DFT results

Q: What does PET-OMAD-S (machine-learned potential) give for tetragonal Sn3Si7 (space group I-4m2, tetragonal) (+1.5% axial strain in the [001] direction)?
A: The strain energy is 0.970 meV per atom and the axial stress under uniaxial loading (tensile positive) is 0.924 GPa.

Q: What does r2SCAN give for monoclinic InGa3Al2N6 (space group Cm, monoclinic) ((001)-plane biaxial strain: -1%)?
A: The theoretical minimum direct energy gap is 2.106 eV.

Task: estimate the r2SCAN result for Nb2MoO6 (space group P42/mnm).
Answer: lattice constant a 4.923 angstrom, c-axis length 8.583 angstrom, crystallographic density Dx 6.032 g/cm3, mean nearest-neighbour (NN) spacing 2.016 angstrom, minimum distance from Mo to its nearest neighbors 2.058 angstrom and distance from molybdenum to the furthest atom in its first coordination sphere 2.095 angstrom

Task: estimate the r²SCAN+SOC result for CuAu-ordered Ga2AsSb (space group P-4m2, tetragonal) ((001)-plane biaxial strain: -2.4%).
Answer: average volume per atom 25.0 Å3/atom

Task: estimate the PBE result for cubic double perovskite Cs2AgInI6.
Answer: E_f -0.99 eV atom⁻¹

Q: What does LDA give for orthorhombic Ag2InGaTe4 (space group Fmm2, orthorhombic) (+3.6% axial strain in the [010] direction)?
A: The strain energy is 5.111 meV per atom and the axial stress under uniaxial loading (tensile positive) is 1.488 GPa.

Task: estimate the LDA result for monoclinic Fe3Ni3Se8 (space group C2/m, monoclinic) ((001)-plane biaxial strain: -3%) (remark: doubtful).
Answer: strain energy 19.75 meV per atom

Task: estimate the revTPSS result for cubic ScTi3N4 (space group Pm-3m, cubic) ((001)-plane biaxial strain: +2%).
Answer: theoretical energy gap 0.00 eV

Q: What does PBE give for orthorhombic In2Ga2AlN5 (space group C222_1, orthorhombic) (+1% axial strain in the [010] direction)?
A: The direction-averaged hole mass mh (harmonic mean) is 0.259 m_0, the strain energy is 0.521 meV per atom and the axial stress under uniaxial loading (tensile positive) is 1.276 GPa.

Q: What does PBE give for rhombohedral MgCdZn2O4 (space group R3m, rhombohedral) ((0001)-plane biaxial strain: -0.75%)?
A: The direction-averaged hole mass mh (harmonic mean) is 0.582 m_0, the strain energy is 0.873 meV per atom and the average of the two in-plane principal stresses (tension taken as positive) is -1.474 GPa.

Q: What does WC give for Mn5CdSe (space group P4/mmm)?
A: The electronic density of states near the Fermi level (within about 0.4 eV) is 0.801 states/eV per atom and the highest spin moment of any atom is 3.054 Bohr magnetons.

Task: estimate the PBE result for monoclinic CoNiGeSi (space group P2_1, monoclinic) ((100)-plane biaxial strain: -1%).
Answer: average volume per atom 11.9 Å3/atom

Q: What does PBEsol give for rocksalt tantalum carbide (remark: without LO-TO splitting)?
A: The ω_max(Γ) is 563 cm^-1.

Q: What does PBEsol give for Y6ScInN8 (space group C2/m) (+2% biaxial strain in the (001) plane, other dimensions held)?
A: The direction-averaged hole mass mh (harmonic mean) is 0.515 m_0, the strain energy is 13.70 meV per atom and the average of the two in-plane principal stresses (tension taken as positive) is 7.854 GPa.

Task: estimate the PBEsol result for monoclinic Ga3AlO6 (space group Cm, monoclinic) ((001)-plane biaxial strain: +0.8%).
Answer: average volume per atom 10.5 Å3/atom

Task: estimate the PBEsol result for cristobalite-type boron arsenate (space group I-4, tetragonal) ((110)-plane biaxial strain: +2%).
Answer: c-axis length 6.945 angstrom, crystallographic density Dx 3.476 g/cm3, mean nearest-neighbour (NN) spacing 1.516 angstrom, minimum distance from B to its nearest neighbors 1.476 angstrom, distance from boron to the furthest atom in its first coordination sphere 1.476 angstrom and perpendicular strain ε⊥ along the (110) normal -1.297 %
When unstrained BAsO4 (I-4) is measured, the density is 3.64 g/cm³. When unstrained BAsO4 (tetragonal, I-4) is measured, a = 4.467, c = 6.79 Å.

Q: What does MACE-MPA-0+D3(BJ) (machine-learned potential) give for monoclinic MgCdZnO3 (space group Cm, monoclinic) (remark: without LO-TO splitting)?
A: The ω_max(Γ) is 522 cm^-1.

Q: What does PBEsol give for zirconium carbosulfide MAX phase (space group P6_3/mmc, hexagonal) (at 2.5 GPa)?
A: The volume change is -1.337 %.

Q: What does RPBE give for HgMnS2 (space group Cm) (-2.4% biaxial strain in the (001) plane)?
A: The highest spin moment of any atom is 4.406 Bohr magnetons.

Task: estimate the r²SCAN+D3(BJ) result for B2NAs (space group Amm2).
Answer: theoretical energy gap 0.55 eV

Q: What does SCC-DFTB (tight binding) give for cubic C (carbon) (space group Fd-3m, cubic) ((001)-plane biaxial strain: -0.5%)?
A: The theoretical minimum direct energy gap is 6.907 eV.
Experiment gives unstrained C (diamond, Fd-3m) a smallest direct gap of 7.3 eV (Γ25'v to Γ15c).

Q: What does r2SCAN give for triclinic Ba3SrMo4O16 (space group P1, triclinic) ((010)-plane biaxial strain: +0.75%) (remark: doubtful)?
A: The average electron effective mass is 2.51 m_0.

Q: What does PBE give for cubic KTaSe3 (space group Pm-3m, cubic)?
A: The crystallographic density Dx is 5.661 g/cm3, the mean nearest-neighbour (NN) spacing is 2.771 angstrom, the lattice constant a is 5.118 angstrom and the average nearest-neighbor distance at the 2-coordinate Se site is 2.559 angstrom.

Q: What does PBE give for Hf2ZrWC4 (space group C2/m)?
A: The average volume per atom is 12.0 Å3/atom.

Task: estimate the PBE result for cubic K8SeS3 (space group Pm-3m, cubic) (remark: without LO-TO splitting).
Answer: ω_max(Γ) 170 cm^-1

Task: estimate the r2SCAN result for rhombohedral Rb2B2VO6 (space group R-3m, rhombohedral).
Answer: net magnetization 0.09 Bohr magnetons per atom

Task: estimate the PBE+U result for monoclinic NaNiHf2F11 (space group C2/m, monoclinic).
Answer: average volume per atom 14.3 Å3/atom

Task: estimate the r2SCAN result for tetragonal CdAs2 (cadmium diarsenide) (space group I4_122, tetragonal).
Answer: lattice constant a 8.051 angstrom, c-axis length 4.712 angstrom, crystallographic density Dx 5.703 g/cm3, mean nearest-neighbour (NN) spacing 2.537 angstrom, minimum distance from As to its nearest neighbors 2.444 angstrom and distance from arsenic to the furthest atom in its first coordination sphere 2.724 angstrom
As measured, CdAs2 (I4122) has a = 7.95, c = 4.68 Å (tetragonal) and a density of 5.64 g/cm³ (tetragonal).

Task: estimate the r2SCAN result for α-beryllium sulfate.
Answer: lowest q = 0 optical phonon frequency ν_opt (minus sign if imaginary) 183.2 cm^-1

Task: estimate the PBE+D3(BJ) result for GeSiC2 (space group P-6m2) (+0.75% biaxial strain in the (0001) plane).
Answer: perpendicular strain ε⊥ along the (0001) normal 0.007 %

Task: estimate the PBEsol result for monoclinic Pt4GeSi3 (space group Pm, monoclinic) (uniaxial ε_[010] = +1.6%, ε⊥ = 0).
Answer: electronic density of states near the Fermi level (within about 0.2 eV) 0.249 states/eV per atom

Q: What does PBE give for trigonal In4P3Sb (space group P3m1, trigonal) (lattice parameters set to In4As3Sb values)?
A: The C44 is 21.11 GPa.